Compound, System, Method, Remark, Result
"freestanding ZrO2 membrane with (111) faces and 10 cation layers, derived from the monoclinic P21/c polymorph", bare, r2SCAN+rVV10, this method missed its lab check, "expansion (+) or contraction (−) of the 1–2 cation layer spacing relative to bulk (numbering starts at the outermost layer, both faces averaged) -0.2 %; expansion (+) or contraction (−) of the 2–3 cation layer spacing relative to bulk (numbering starts at the outermost layer, both faces averaged) 0.2 %; expansion (+) or contraction (−) of the 3–4 cation layer spacing relative to bulk (numbering starts at the outermost layer, both faces averaged) 0.2 %; expansion (+) or contraction (−) of the 4–5 cation layer spacing relative to bulk (numbering starts at the outermost layer, both faces averaged) 0.1 %; expansion (+) or contraction (−) of the 5–6 cation layer spacing relative to bulk (numbering starts at the outermost layer, both faces averaged) 0.1 %"
isolated slab with 7 metal-atom layers built from bulk antipolar Pbca Hf0.5Zr0.5O2 in the (100) orientation, "indexed on a 10.0 × 5.2 × 5.1 Å cell, Hf and Zr in alternate planes, bare", r2SCAN+rVV10, this method missed its lab check, expansion (+) or contraction (−) of the 1–2 cation layer spacing relative to bulk (numbering starts at the face with the higher vacuum level) -3.2 %; expansion (+) or contraction (−) of the 2–3 cation layer spacing relative to bulk (numbering starts at the face with the higher vacuum level) 9.2 %; expansion (+) or contraction (−) of the 3–4 cation layer spacing relative to bulk (numbering starts at the face with the higher vacuum level) -0.3 %; expansion (+) or contraction (−) of the 4–5 cation layer spacing relative to bulk (numbering starts at the face with the higher vacuum level) 0.2 %; expansion (+) or contraction (−) of the 5–6 cation layer spacing relative to bulk (numbering starts at the face with the higher vacuum level) 0.2 %; expansion (+) or contraction (−) of the 6–7 cation layer spacing relative to bulk (numbering starts at the face with the higher vacuum level) -2.1 %
a free-standing (001) film of 6 cation layers cut from tetragonal (P42/nmc) HfO2, "indexed on a 3.6 × 3.6 × 5.2 Å cell, with 2 HF taken up on each face per 25 Å² cell", r2SCAN+rVV10, not checked against measurements; it may have no barrier to the lower form; only metastable, "expansion (+) or contraction (−) of the 1–2 cation layer spacing relative to bulk (numbering starts at the outermost layer, both faces averaged) 7.1 %; expansion (+) or contraction (−) of the 2–3 cation layer spacing relative to bulk (numbering starts at the outermost layer, both faces averaged) -1.6 %; expansion (+) or contraction (−) of the 3–4 cation layer spacing relative to bulk (numbering starts at the outermost layer, both faces averaged) -1.5 %"